DFT results

Calculations on TiBaLi2O4 (space group I-42m, tetragonal) with PBEsol yield a hole effective mass (harmonic mean over directions) of 1.279 m_e, a shear modulus (VRH average) of 32.73 GPa, a polycrystalline Young's modulus (Hill) of 86.48 GPa, an elastic tensor component C11 of 141.6 GPa and an elastic tensor component C12 of 64.16 GPa. With r2SCAN, we obtain for KCs3I4 (space group Cmmm, orthorhombic) (remark: doubtful) a hole effective mass (harmonic mean over directions) of 1.271 m_e.